Q: What does RPBE give for rock-salt NaF?
A: The ω_max(Γ) with LO-TO splitting is 371 cm-1 and the long-wavelength LO phonon frequency ωLO is 371 cm-1.
As measured, NaF (Fm-3m) has a zone-centre LO phonon of 414 cm⁻¹ (infrared reflectivity oscillator fit).

Task: estimate the RPBE result for Nb2CAs MAX phase (remark: the same as without the splitting, since it is a metal in RPBE).
Answer: ω_max(Γ) with LO-TO splitting 589 cm-1

Task: estimate the HSE06+D3 result for orthorhombic N1 Na1 O2 (space group Imm2).
Answer: ω_max(Γ) with LO-TO splitting 1486 cm-1

Q: What does rVV10 give for 211 MAX phase Nb2AlC (remark: the same as without the splitting, since it is a metal in rVV10)?
A: The ω_max(Γ) with LO-TO splitting is 612 cm-1.